First-principles data

Q: What does r2SCAN+rVV10 give for HfV3Ga2N2 in P3m1 (remark: doubtful: it includes the strain energy of another functional's geometry)?
A: The formation energy per atom is -0.95 eV atom⁻¹.

Q: What does HSE06 hybrid DFT give for Ag2Al2SSe3 in C2 (ε_[100] = +1.2%, uniaxial)?
A: The calculated E_gap is 2.49 eV.

Q: What does DFT (PBEsol) give for La2GeTiO6 in R-3?
A: The stiffness matrix element C33 is 175.9 GPa, the stiffness matrix element C44 is 26.49 GPa, the VRH Poisson's ratio is 0.364, the v_L (polycrystal) is 5.237 km/s, the isotropic aggregate V_S is 2.419 km/s and the Debye characteristic temperature from elastic data is 343.6 K.

Task: estimate the r2SCAN meta-GGA result for Pd3AuZn4 in P4/mmm.
Answer: calculated E_gap 0.00 eV

Task: estimate the DFT (PBEsol) result for Al3P2As in I-4m2 (+0.5% biaxial strain in the (110) plane) (remark: doubtful).
Answer: lattice thermal conductivity κ_L along c at 300 K 30.38 W m-1 K-1

Task: estimate the DFT (PBEsol) result for Ga2Al3P4As in Imm2 (at 8 GPa).
Answer: mean atomic volume 19.2 Å3/atom

Task: estimate the BEEF-vdW result for Al6P5As in C222 (ε_[010] = +2.4%, uniaxial).
Answer: energy relative to the unstrained structure 3.344 meV/atom and longitudinal stress in uniaxial tension (+) or compression (−) 2.163 GPa

Task: estimate the DFT (PBEsol) result for CuAl4InO8 in R3m.
Answer: bulk modulus 182 GPa

Q: What does HSE06 hybrid DFT give for CaLaCd2 in Fm-3m?
A: The formation energy per atom is -0.41 eV atom⁻¹.

Q: What does DFT (PBEsol) give for CaSb2ZrO6 in R3?
A: The formation energy per atom is -2.28 eV atom⁻¹.

Q: What does r2SCAN meta-GGA give for ScTiZr6Cu4 in I4mm ((001) in-plane biaxial strain of -1.2%)?
A: The minimum optical phonon frequency ω_min at the Γ point (imaginary modes negative) is 72.03 1/cm.

Task: estimate the HSE06 hybrid DFT result for GaAl2As3 in I-4m2.
Answer: calculated E_gap 2.10 eV